We ran r2SCAN on HSE06 geometries on the (H_i–H_i) defect complex in α-quartz germanium dioxide (defect charge +1, electron spin 1/2, point symmetry ~C1) (remark: this charge is never the stable one) and found that its sum of Ge atomic spin populations is 0.49 electrons, its sum of H atomic spin populations is 0.02 electrons and its sum of O atomic spin populations is 0.49 electrons.
We ran HSE06 on Ge on Si's site next to Zr on Si's site in α-quartz SiO2 in P3221 (charge -1, spin 1/2, about C1 symmetry) (remark: a lower, rearranged state exists) and found that its sum of Ge atomic spin populations is 0.54 electrons, its sum of O atomic spin populations is 0.44 electrons, its sum of Si atomic spin populations is 0.02 electrons and its sum of Zr atomic spin populations is 0.00 electrons.
When the (S_Ge–V_Ge) defect complex in germanium (lattice parameters fixed at measured values, defect charge -1, total spin 1/2, approximate point group Cs) is calculated with r2SCAN on HSE06 geometries (remark: probably depends on the cell's size; sensitive to the k-mesh), the sum of Ge atomic spin populations is 0.99 electrons and the sum of S atomic spin populations is 0.01 electrons.
When the (Ge_Zr–Sc_Zr) defect complex in baddeleyite (zirconia) (defect charge 0, electron spin 1/2, point symmetry ~C1) is calculated with DD-PBE0 on HSE06 geometries (remark: a lower, rearranged state exists), the sum of Ge atomic spin populations is -0.01 electrons, the sum of O atomic spin populations is 1.03 electrons, the sum of Sc atomic spin populations is 0.00 electrons and the sum of Zr atomic spin populations is -0.02 electrons.